DFT results

1. Rh₅ZnGa₆ (Immm): r²SCAN absorption of a small sphere in water (400 to 700 nm) 15 μm²/μm³, absorption of a small sphere in water (700 to 1350 nm) 6.4 μm²/μm³
2. Y₅AgAu₄ (P4/mmm): r²SCAN elastic constant (C11) 132 GPa, elastic constant (C12) 69.2 GPa, elastic constant (C13) 67.2 GPa, elastic constant (C33) 132 GPa, elastic constant (C44) 34.3 GPa, elastic constant (C66) 35.0 GPa
3. KTlCr2O8 (P-3): HSE calculated least direct gap 3.57 eV, calculated band gap with spin-orbit coupling 3.45 eV, calculated least direct gap with spin-orbit coupling 3.56 eV
4. CaLa₅Mg₄ (P4/mmm): r²SCAN volume 33.5 Å³/atom